DFT results

According to DFT (PBEsol), BeCu2PbTe4 (space group Ama2) has a density ρ of 6.497 g/cm^3, a mean NN distance of 2.537 Å, a unit cell dimension a of 8.430 Å, a b-axis lattice constant of 8.484 Å and a c-axis length of 12.21 Å.

According to DFT (r2SCAN), Au5Li4 (space group I4/mmm) has a density ρ of 11.49 g/cm^3, a mean NN distance of 2.668 Å, a unit cell dimension a of 8.485 Å, a c-axis length of 4.065 Å and an average of the 12 shortest interatomic distances from the Li site of 2.900 Å.

At the DFT (r2SCAN) level, Ca3Mg2Au2P4 (space group P-3m1) shows a density ρ of 4.890 g/cm^3, a mean NN distance of 2.665 Å, a unit cell dimension a of 4.250 Å, a c-axis length of 14.91 Å and an average of the 3 shortest interatomic distances from the Au site of 2.454 Å.

At the DFT (r2SCAN) level, Cr3VAl4 (space group P4/mmm) shows a density ρ of 4.612 g/cm^3, a mean NN distance of 2.631 Å, a unit cell dimension a of 3.009 Å, a c-axis length of 12.52 Å and an average of the 8 shortest interatomic distances from the V site of 2.704 Å.

At the DFT (r2SCAN) level, Cu10AlCo (space group P-62m) shows a density ρ of 8.532 g/cm^3, a mean NN distance of 2.539 Å, a unit cell dimension a of 4.400 Å, a c-axis length of 8.372 Å and an average of the 12 shortest interatomic distances from the Co site of 2.544 Å.

According to DFT (r2SCAN), Ag7Bi3 (space group C2/m) has a density ρ of 10.77 g/cm^3, a mean NN distance of 2.994 Å, a unit cell dimension a of 15.83 Å, a b-axis lattice constant of 4.370 Å, a c-axis length of 6.306 Å and a conventional unit cell angle β of 102.4 deg.

Measurements on ScF3 (rhombohedral) find a density of 2.5 g/cm³. According to DFT (PBEsol), ScF3 (space group P63/mmc) has a density ρ of 4.325 g/cm^3, a mean NN distance of 2.101 Å, a unit cell dimension a of 3.738 Å, a c-axis length of 6.470 Å and an average of the 11 shortest interatomic distances from the Sc site of 2.302 Å.

At the DFT (PBEsol) level, Li2RhGa (space group F-43m) ((001) plane strained biaxially by -2.4%) shows a density ρ of 5.983 g/cm^3, a mean NN distance of 2.564 Å, a shortest Li nearest-neighbour distance of 2.564 Å, a first-shell Li bond distance (max.) of 2.564 Å and a strain component in the direction normal to (001) of 3.458 %.

According to DFT (r2SCAN), Ba4Sn (space group I4/m) has a density ρ of 4.046 g/cm^3, a mean NN distance of 3.571 Å, a unit cell dimension a of 10.94 Å, a c-axis length of 4.584 Å and an average of the 8 shortest interatomic distances from the Sn site of 3.571 Å.

According to r2SCAN+rVV10, Mo2TiS6 (space group P-31m) has a density ρ of 4.402 g/cm^3, a mean NN distance of 2.407 Å, a unit cell dimension a of 5.658 Å, a c-axis length of 5.879 Å and an average of the 6 shortest interatomic distances from the Mo site of 2.422 Å.

According to DFT (r2SCAN), NbVS5 (space group P4/nmm) has a density ρ of 2.877 g/cm^3, a mean NN distance of 2.146 Å, a unit cell dimension a of 8.203 Å, a c-axis length of 5.217 Å and an average distance from the S site to its first coordination shell of 2.143 Å.

At the DFT (r2SCAN) level, Pd2CoIn (space group P4/mmm) shows a density ρ of 10.38 g/cm^3, a mean NN distance of 2.761 Å, a unit cell dimension a of 4.069 Å, a c-axis length of 3.734 Å and an average of the 12 shortest interatomic distances from the Co site of 2.800 Å.

At the r2SCAN+rVV10 level, Sb4Se3 (space group R-3m) shows a density ρ of 6.018 g/cm^3, a mean NN distance of 2.860 Å, a unit cell dimension a of 4.123 Å, a c-axis length of 40.70 Å and an average distance from the Se site to its first coordination shell of 2.908 Å.

According to DFT (r2SCAN), Nb8Re (space group I4/mmm) has a density ρ of 9.768 g/cm^3, a mean NN distance of 2.804 Å, a unit cell dimension a of 9.862 Å, a c-axis length of 3.249 Å and an average of the 8 shortest interatomic distances from the Re site of 2.782 Å.

At the DFT (r2SCAN) level, Cd3MgS4 (space group R-3m) shows a density ρ of 5.168 g/cm^3, a mean NN distance of 2.687 Å, a unit cell dimension a of 3.815 Å, a c-axis length of 37.45 Å and an average of the 6 shortest interatomic distances from the Mg site of 2.636 Å.

According to DFT (r2SCAN), Ti4GeC2Se (space group P-6m2) has a density ρ of 5.676 g/cm^3, a mean NN distance of 2.282 Å, a unit cell dimension a of 3.182 Å, a c-axis length of 12.25 Å and an average of the 12 shortest interatomic distances from the Ge site of 2.964 Å.

At the DFT (PBEsol) level, MnCoGe (space group I4mm) shows a density ρ of 8.872 g/cm^3, a mean NN distance of 2.439 Å, a unit cell dimension a of 2.816 Å, a c-axis length of 8.806 Å and an average of the 14 shortest interatomic distances from the Ge site of 2.632 Å.

At the DFT (r2SCAN) level, Li2CdGeTe4 (space group I-42m) shows a density ρ of 4.723 g/cm^3, a mean NN distance of 2.667 Å, a unit cell dimension a of 6.282 Å, a c-axis length of 12.64 Å and an average of the 4 shortest interatomic distances from the Li site of 2.721 Å.

Experiment gives WSi2 (tetragonal, I4/mmm) a density of 9.87 g/cm³ (theoretical density). According to DFT (r2SCAN), tungsten disilicide (WSi2) (space group Pnma) has a density ρ of 9.403 g/cm^3, a mean NN distance of 2.495 Å, a unit cell dimension a of 6.072 Å, a b-axis lattice constant of 3.342 Å, a c-axis length of 8.355 Å and an average of the 9 shortest interatomic distances from the W site of 2.592 Å.

According to DFT (r2SCAN), Ti6Al2O (space group Fm-3m) has a density ρ of 4.380 g/cm^3, a mean NN distance of 2.286 Å, a unit cell dimension a of 8.151 Å and an average of the 12 shortest interatomic distances from the Al site of 2.883 Å.

At the r2SCAN+rVV10 level, InB2As3 (space group P6_3/m) shows a density ρ of 4.727 g/cm^3, a mean NN distance of 2.056 Å, a unit cell dimension a of 6.377 Å, a c-axis length of 7.206 Å and an average of the 2 shortest interatomic distances from the As site of 1.971 Å.

At the DFT (r2SCAN) level, YHf2Al4 (space group I4/mmm) shows a density ρ of 6.548 g/cm^3, a mean NN distance of 2.797 Å, a unit cell dimension a of 6.989 Å, a c-axis length of 5.750 Å and an average of the 10 shortest interatomic distances from the Hf site of 2.906 Å.

At the DFT (PBEsol) level, Co3AgSn3 (space group Cm) shows a density ρ of 9.205 g/cm^3, a mean NN distance of 2.498 Å, a unit cell dimension a of 11.88 Å, a b-axis lattice constant of 4.048 Å, a c-axis length of 5.093 Å and a conventional unit cell angle β of 109.3 deg.

At the DFT (r2SCAN) level, ScCoBC (space group Pm) (Pm ordered phase, 33% dissimilar pairs) shows a density ρ of 4.771 g/cm^3, a mean NN distance of 1.832 Å, a unit cell dimension a of 4.580 Å, a b-axis lattice constant of 3.327 Å, a c-axis length of 17.36 Å and a conventional unit cell angle β of 90.01 deg.